DFT results

PET-OMAD-S+D3(BJ) (machine-learned potential) predicts that 1T-HfSe2 [P-3m1] (-1.6% uniaxial strain along [11-20]) (remark: without LO-TO splitting) has an ω_max(Γ) of 227 cm^-1. HSE predicts that NiAu₂CuSn₂ [No. 71] (+2.25% strain along [001], no Poisson relaxation) (remark: without LO-TO splitting) has an ω_max(Γ) of 176 cm^-1. r²SCAN gives C40 NbGe₂ (remark: without LO-TO splitting) an ω_max(Γ) of 261 cm^-1. GGA-PBEsol gives MgSc2ZrN4 [I-42m] (remark: without LO-TO splitting) an ω_max(Γ) of 686 cm^-1. r²SCAN gives CdSiF6 [R-3] (remark: without LO-TO splitting) an ω_max(Γ) of 710 cm^-1. r²SCAN predicts that Ca₂ZnF₆ [No. 164] (remark: without LO-TO splitting) has an ω_max(Γ) of 511 cm^-1. PET-OMat-S (machine-learned potential) predicts that HfNi₂Si₂ [No. 139] (at the lattice parameters of TiNi₂Si₂) (remark: without LO-TO splitting) has an ω_max(Γ) of 529 cm^-1. MACE-MPA-0 (machine-learned potential) gives ScCo₃B₂ [No. 191] (uniaxial strain ε = +1% along [11-20]) (remark: without LO-TO splitting) an ω_max(Γ) of 698 cm^-1.